Simulation summary

With PBEsol+SOC + Boltzmann transport, we obtain for PtSi(010) surface (MnP prototype) with one nitrogen adatom per simulation cell (134 Å² surface cell) (remark: the same calculation in r2SCAN missed its lab check on pure metals) a fraction of drift momentum lost in surface scattering, 1 - p (0 if specular) of 0.687, a Δρ·d per surface, thick-film limit, averaged over current directions of 19.07 μΩ cm nm, a resistivity size-effect coefficient per surface, Δρ × t, thick-film limit, transport along [100] of 18.46 μΩ cm nm, a resistivity size-effect coefficient per surface, Δρ × t, thick-film limit, transport along [001] of 19.63 μΩ cm nm, a diffuse surface scattering cross section per defect of 49.7 Å² and a defect contribution to resistivity times film thickness, relative to the clean surface and normalized to 1 defect/nm² of 13.81 μΩ cm nm.